Ta2MoH2 [C2] was studied in PBEsol, where its magnetization M equals 0.00 μB/atom.